1. NbTaO5 (Pmm2, #25), neutral interstitial O, supercell of 28 atoms: PBE max. displacement of host atoms 0.240 Å
2. zinc-blende ZnS, neutral Cu interstitial defect, supercell of 32 atoms: PBE max. displacement of host atoms 0.091 Å
3. MnP2O6 (P-31m, #162), neutral interstitial O, supercell of 27 atoms: PBEsol max. displacement of host atoms 0.809 Å
4. RbLi2CaSe4 (Cm), neutral Rb interstitial, 32-atom cell: LDA max. displacement of host atoms 0.291 Å
5. SnSi2Ge3 (P1), neutral Sn interstitial, 24-atom cell: PBEsol (remark: doubtful: the result may have an error that comes from the set-up or the analysis) max. displacement of host atoms 4.031 Å
6. H2CdO2 (P-3m1), neutral Cd interstitial, under +1% of biaxial strain in the (0001) plane (on the ordered crystal's own axes), 45-atom cell: PBE+D3(BJ) max. displacement of host atoms 2.115 Å
7. Sn3Ge5 (Amm2), neutral Cu interstitial, 32-atom cell: PBE max. displacement of host atoms 0.112 Å
8. Al2GaPAs2 (P3m1, #156), neutral Cu interstitial defect, supercell of 24 atoms: PBE max. displacement of host atoms 0.117 Å
9. Zr (Fm-3m, #225), neutral H interstitial defect, supercell of 27 atoms: PBEsol max. displacement of host atoms 0.028 Å
10. fcc Pd, neutral O interstitial defect, supercell of 27 atoms: PBEsol max. displacement of host atoms 0.116 Å
11. Sn6S3SeTe2 (P-1, #2), neutral interstitial S, supercell of 24 atoms: LDA max. displacement of host atoms 0.891 Å
12. ordered MgS0.5Se0.5 (R-3m, #166), neutral interstitial Mg, supercell of 28 atoms: PBE max. displacement of host atoms 0.801 Å